Calculated properties

NiAl (Pm-3m, no. 221), vacancy-assisted Ge migration, Ni-site substitutional–vacancy pair, vacancy also on the Ni site; PBEsol on r²SCAN geometries (remark: not checked against measurements; an upper bound; activation energies built on it missed their lab check); migration energy for three-dimensional diffusion 2.62 eV; energy of the highest solute–vacancy exchange transition state above the lowest-energy solute–vacancy pair 1.91 eV
diffusion of the Ge interstitial or interstitialcy in bulk diamond-cubic Si, charge 0; PBEsol (remark: not checked against measurements); migration barrier Em 0.51 eV
diamond-cubic Ge (Fd-3m, no. 227), Ag_{i} diffusion, path: the lowest for long-range travel, charge +1; PBEsol; diffusion barrier 0.26 eV
W (Pm-3n), Cu migration by the interstitial mechanism; PBEsol on r²SCAN geometries (remark: not checked against measurements; activation energies built on it missed their lab check); migration energy for three-dimensional diffusion 0.55 eV